First-principles data

Si-site Ga (Ga_Si) (site 2 of 3) in tetragonal Ru₇Ge₂Si₅ in P4/mmm (10% Ga substitution) was studied in TASK, where its density of states N(E) averaged over approximately EF ± 0.4 eV equals 0.144 states/eV per atom. Within DFT (PBEsol), monoclinic Zn₂V₃O₈ in C2/m is found to have a density of states N(E) averaged over approximately EF ± 0.4 eV of 0.468 states/eV per atom, a spin polarization P close to the Fermi level of 48.11 % and a largest atomic spin magnetic moment of 0.734 μ_B. CuCoS2 in P21/m was studied in TASK, where its hole conductivity effective mass (directional harmonic mean) equals 1.205 m_0. Within DFT (r2SCAN), orthorhombic Ta₃W₂Mo (0 1 0) in Cmmm (20.3-Å-thick slab) is found to have a density of states N(E) averaged over approximately EF ± 0.2 eV of 0.760 states/eV per atom. Within PET-OMat-S (machine-learned potential), neutral interstitial Sc (Scᵢ) in tetragonal CaSc₂In₉ in P4/mmm (supercell size: 24 atoms, reference: pure elements) is found to have a formation energy of 1.70 eV. A neutral Ge-on-Si antisite (Ge_Si) (site 7 of 7) in monoclinic Ti₃WGeSi₇ in P2 (supercell size: 36 atoms, reference: pure elements) was studied in r²SCAN+SOC (remark: doubtful: it includes the strain energy of another functional's geometry), where its formation energy equals 0.51 eV. A neutral La vacancy (18-fold site) in LaPdNi3B in P6/mmm (36-atom cell, from the pure elements) was studied in DFT (r2SCAN), where its formation energy equals 2.74 eV. The (010) surface of ZrPtGe in Pnma (7.9 Å film) was studied in DFT (PBEsol), where its density of states N(E) averaged over approximately EF ± 0.2 eV equals 0.686 states/eV per atom. The (11-20) surface of CrIr2Pd in R-3m (4.0 Å film) was studied in DFT (r2SCAN), where its density of states N(E) averaged over approximately EF ± 0.2 eV equals 0.976 states/eV per atom. A neutral Ta-on-Nb antisite (site 1 of 2) in Ta4Nb2C3 in P3m1 (36-atom cell, from the pure elements) was studied in PET-OMAD-S (machine-learned potential), where its formation energy equals -0.16 eV. Within DFT (r2SCAN), KReClF5 in I4mm is found to have a largest atomic spin magnetic moment of 1.613 μ_B. A sheet of WMoSTe3 in P21/m (2 layers) was studied in hybrid DFT (HSE06), where its electron affinity (EA) equals 3.41 eV. Within DFT (PBEsol), the neutral Sb vacancy (V_Sb) (8-fold site) in triclinic Au₇Sb₃ in P1̄ (30-atom host supercell) is found to have a mean radial displacement of the defect's first coordination shell (positive outward) of -0.106 Å and a maximum host-atom displacement Δr_max of 0.401 Å. monoclinic ordered Cs₁.₅Rb₀.₅LiSb in Pm was studied in DFT (r2SCAN), where its average distance from Cs to its 15 nearest neighbors equals 4.237 Å and its average distance from Rb to its 15 nearest neighbors equals 4.244 Å. tetragonal BaCuCrAs₂ (1 0 0) in I4̄m2 (4.1-Å-thick slab) was studied in PET-OMat-S (machine-learned potential), where its surface energy per unit area equals 0.68 J/m2. rhombohedral Y₂C₃N₆ in R3̄c was studied in hybrid DFT (HSE06), where its computed largest energy gap near the Fermi level equals 5.248 eV and its computed occupied-unoccupied gap equals 5.248 eV. rhombohedral Sc₂SiTe (101̄0) in R3̄m (4.5-Å-thick slab) was studied in DFT (PBEsol), where its surface energy per unit area equals 1.06 J/m2. The (010) surface of MgCdZnTe3 in Imm2 (11.2 Å film) was studied in DFT (r2SCAN), where its computed band gap equals 2.19 eV. An atomically thin sheet of monoclinic V₂MnBr₆ in C2/m (layer number N = 1) was studied in r²SCAN+rVV10 (remark: not the ground state), where its largest atomic spin magnetic moment equals 4.621 μ_B. A sheet of GeI2 in P63mc (1 layer) was studied in DFT (LDA), where its energy of cleavage equals 0.14 J/m2. orthorhombic NbVO₄ in Cmcm was studied in SevenNet-0 (machine-learned potential), where its mean atomic volume equals 13.9 Å³/atom. Within DFT (r2SCAN), tetragonal Ti₃Co₅Al₂ (1 1 0) in P4/mmm (6.2-Å-thick slab) (remark: doubtful) is found to have a density of states N(E) averaged over approximately EF ± 0.2 eV of 0.602 states/eV per atom, a spin polarization P close to the Fermi level of -20.33 % and a largest atomic spin magnetic moment of 1.374 μ_B. Ti-site Nb (Nb_Ti) (site 3 of 3) in Na2Ti3O7-type lithium trititanate (1 in every 12 substituted) was studied in DFT (r2SCAN), where its computed largest energy gap near the Fermi level equals 3.388 eV and its computed occupied-unoccupied gap equals 0.000 eV. monoclinic CdAl₄As₄Se in Cm was studied in TM (remark: doubtful), where its me* equals 0.34 m_0.